Crystal	Symmetry	System	Theory	Remark	Formation energy [eV]
Nb2CSe2	P-3m1, trigonal	neutral C self-interstitial (C_i), pure-element reservoirs, 35-atom supercell	r2SCAN+rVV10	-	3.6
FePd3Au	C2/c, monoclinic	neutral missing Fe atom (VFe), pure-element reservoirs, 30-atom supercell	PET-OMat-S (machine-learned potential)	-	1.2
HfFe2Ge	Fm-3m, cubic	neutral missing Fe atom (VFe), pure-element reservoirs, 32-atom supercell	r²SCAN	doubtful	0.4
Mg5Zn	P4/mmm, tetragonal	neutral missing Mg atom (VMg) (site 2 of 3), supercell of 54 atoms, under zinc-rich conditions	r²SCAN	doubtful	1.0